## low-density a-InGaZnO4 (ρ = 5.53 g/cm³), O atom (bonded to 1 In, 1 Ga and 1 Zn; 2.93 Å from the defect) at an O vacancy holding one H (charge -1; as H on metal; the missing O was bonded to 3 In and 1 Ga; nearest metals Zn at 1.4 Å, In at 1.8 Å, In at 2.3 Å, Ga at 3.0 Å and Ga at 3.5 Å)
r²SCAN results
remark: not checked against measurements; a learned potential made the glass; metals trap two of the electrons, and in HSE06 such forms are almost never as stable as charge +1; includes a lasting rearrangement of the glass; without the cell's charged background, about 0.2 eV higher per unit of positive charge; with the core hole its sign may differ
O 1s binding energy shift without final-state effects, relative to the O average in the defect-free film: -0.68 eV
initial-state O 1s core-level binding energy shift relative to the same atom in the defect-free structure: -0.25 eV